Crystal & Case & Theory & Remark & Gibbs free energy of the product complex relative to the separated reactants at 25 °C [kJ/mol] \\
\hline
reaction of H$_3$PO$_4$ with Si(OH)$_3$–OSi(OH)$_3$ (model compound for SiO$_2$) that cleaves the Si–O linkage in aqueous solution & associative pathway, 2 additional explicit waters, etchant concentration 1 mol/L & ωB97M-V/SMD//B3LYP-D4 & this method missed its lab check & 15.5 \\
Ge–O bond scission in Ge(OH)-OGeOH, a molecular model of GeO, via acidic hydrolysis with H$_3$O⁺ in water & associative pathway, 3 additional explicit waters, etchant concentration 1 mol/L & ωB97M-V/SMD//B3LYP-D4 & this method missed its lab check & -5.2 \\